polar orthorhombic HfO2 (No. 29), substitutional nitrogen impurity at the oxygen site neighboring a substitutional strontium impurity at the hafnium site, charge 0, spin 1/2, on the O site with 3 Hf at a mean 2.10 Å, about C1 symmetry, nucleus: O with 3 Hf at 2.06 to 2.15 Å, 2.65 Å from the atom with the most spin / DFT-HSE06 (remark: the electron may be partly the host's own) / isotropic ¹⁷O hyperfine coupling a: -12.3 MHz / axial ¹⁷O hyperfine coupling b (A∥ = a + 2b): -5.47 MHz / quadrupole coupling eQVzz/h of ¹⁷O: 2.46 MHz / field-gradient asymmetry η: 0.25 / net spin on the atom (in its Voronoi cell): 0.031 electrons / net s spin on the atom (in its PAW sphere): 0.002 electrons
β-Ga2O3 (C2/m), Ge on Ga's site next to Zn on Ga's site, charge +1, spin 1/2, on the Ga site with 4 O at a mean 1.84 Å and the Ga site with 4 O at a mean 1.84 Å, about C1 symmetry, nucleus: Ga with 6 O at 1.93 to 2.07 Å, 2.03 Å from the atom with the most spin / r2SCAN on HSE06 geometries (remark: the sign means little, as η is near 1) / quadrupole coupling eQVzz/h of ⁶⁹Ga: 10.5 MHz
bare (110) surface of RuAl, ordered monolayer of the phosphonic acid C4H11O3P (R-PO(OH)2 → RPO3* + H2, R = butyl) / r2SCAN+rVV10 on rev-vdW-DF2 geometries (remark: not checked against measurements; r2SCAN+rVV10's magnetism here may be an artefact; a small difference, which magnifies errors; at one density or more, the molecules pull a cation off the surface, and may etch it) / reaction energy per added molecule (on going from 3.19 to 3.99 per nm², negative if favourable): 0.8 eV
short-circuited TiN(111)/Hf0.5Zr0.5O2(001)/TiN(111) capacitor with a polar Pca2_1 film and N-terminated electrodes, 8 cation planes thick, ordered alloy, rock-salt TiN strained to fit the film, abrupt single-domain model, polarization counted from cubic fluorite, with 1 O removed for each outermost cation at its top interface, polarized toward the top interface / PBEsol on r2SCAN+rVV10 geometries (remark: not checked against measurements; an electrode reconstructed; an electrode reconstructed in the reference capacitor) / shift of the top interface's electron barrier from the stoichiometric interface's: -3.36 eV
In-Ga-O in the amorphous phase (In:Ga at. ratio 1:2), O atom (bonded to 2 In and 1 Ga; to 3 In and 1 Ga without the defect; 2.20 Å from the defect) at an O vacancy (charge +2; the missing O was bonded to 1 In and 2 Ga; nearest metals Ga at 2.4 Å, In at 2.5 Å, Ga at 2.5 Å, In at 3.1 Å and Ga at 3.6 Å) / DFT-r2SCAN (remark: such values missed their lab check; a learned potential made the glass; includes a lasting rearrangement of the glass) / quadrupole coupling C_Q of ¹⁷O: 5.57 MHz / field-gradient asymmetry η: 0.17
amorphous In-Ga oxide (In:Ga = 2:1), O atom (bonded to 3 In and 1 Ga; 3.52 Å from the defect) at interstitial H (charge -1; as a hydroxyl; nearest metals Ga at 2.5 Å, In at 2.7 Å, In at 2.8 Å, In at 3.0 Å and In at 3.1 Å) / DFT-r2SCAN (remark: such values missed their lab check; a learned potential made the glass; it may ionize in a larger cell; metals trap two of the electrons, and in HSE06 such forms are almost never as stable as charge +1; includes a lasting rearrangement of the glass) / quadrupole coupling C_Q of ¹⁷O: -3.36 MHz / field-gradient asymmetry η: 0.55
perovskite SrZrO3 with 1 La for Sr and 1 N for O in 8 formula units, lowest arrangement found, stress-free, space group Pm, pseudocubic axes a ≤ b ≤ c / PBEsol on r2SCAN+rVV10 geometries (remark: not checked against measurements) / mean Born effective charge of Sr along a: 2.51 e / mean Born effective charge of Sr along b: 2.57 e / mean Born effective charge of Sr along c: 2.47 e / mean Born effective charge of La along a: 4.30 e / mean Born effective charge of La along b: 3.88 e / mean Born effective charge of La along c: 3.52 e
a-ZrF4, ligand transfer F* + Hhfac → hfac* + HF, which hands hfac to a top Zr atom (originally bonded to 6 F), 1.39 nm² supercell / rev-vdW-DF2//r2SCAN+rVV10 (remark: r2SCAN+rVV10 missed its lab check on barriers; one site of one small amorphous model; the saddle may be that of another motion) / activation barrier (from the adsorbed state): 0.68 eV / transition-state energy (relative to the separated reactants): -0.19 eV / reverse barrier (from the adsorbed products): 0.11 eV